Computed values

* Br-passivated 2×1 Si(100) surface with each dimer atom capped by a single Br, one impact of a neutral 25 eV F atom, normal-incidence trajectory, lateral offset 0.93 Å from Br (2.1 Å above top) and 0.70 Å from Si (at top), T = 0 K, depths from the top host atom (positive into the slab): r²SCAN molecular dynamics (remark: one trajectory, not a mean) gain in potential energy (at 0.6 fs) -0.46 eV, gain in potential energy (at 4.5 fs) -0.55 eV, gain in potential energy (at 8.4 fs) -0.71 eV, gain in potential energy (at 12.3 fs) 0.65 eV, gain in potential energy (at 16.6 fs) 9.07 eV, gain in potential energy (at 21.6 fs) 1.61 eV
* monoclinic HfO2(-111), initially bare, with 10.7 HCl per nm² added, recoil ejection of HCl from the surface, single trajectory, 0.4301 eV kick to the whole HCl along the outward normal, not covalently bound, Cl 2.95 Å below the topmost atom, 1.31 nm² surface cell at 0 K: r²SCAN molecular dynamics (remark: may be off, as the trajectory didn't conserve energy well) gain in potential energy (at 34.3 fs) 0.03 eV, gain in potential energy (at 70.3 fs) 0.08 eV, gain in potential energy (at 107.8 fs) 0.12 eV, gain in potential energy (at 149.8 fs) 0.17 eV, gain in potential energy (at 194.8 fs) 0.20 eV, gain in potential energy (at 241.3 fs) 0.23 eV
* clean Cu(111) surface after addition of 1.5 O/nm², recoil ejection of Cu from the surface, out-of-plane outward kick to Cu, recoil energy 6.243 eV, surface bonds 9 Cu-Cu and 1 Cu-O, 1.09 Å below the highest atom, 0.66 nm² cell, T 0 K, one MD run: r²SCAN molecular dynamics gain in potential energy (at 114.45 fs) 4.82 eV, gain in potential energy (at 156.45 fs) 5.25 eV
* Si0.5Ge0.5(100)-(2×1) with one H on each dimer atom, then H replaced by F at 4.9 per nm², recoil ejection of SiF2 from the surface, single trajectory, recoil energy 5.502 eV, whole SiF2 group kicked along the outward surface normal, 2 Si–Si bonds to the surface, group's Si atom 3.01 Å below the topmost atom, 1.22 nm² cell, 0 K: r²SCAN molecular dynamics gain in potential energy (at 13.3 fs) 0.79 eV, gain in potential energy (at 28.3 fs) 2.08 eV, gain in potential energy (at 47.8 fs) 3.52 eV, gain in potential energy (at 89.8 fs) 4.85 eV, gain in potential energy (at 269.8 fs) 4.60 eV, gain in potential energy (at 383.8 fs) 4.18 eV
* clean Mo(110) surface after addition of 3.6 S/nm², recoil ejection of Mo from the surface, out-of-plane outward kick to Mo, recoil energy 8.081 eV, surface bonds 10 Mo-Mo and 1 Mo-S, 1.68 Å below the highest atom, 0.84 nm² cell, T 0 K, one MD run: r²SCAN molecular dynamics gain in potential energy (at 135.73 fs) 6.81 eV, gain in potential energy (at 173.95 fs) 6.97 eV, gain in potential energy (at 216.42 fs) 7.11 eV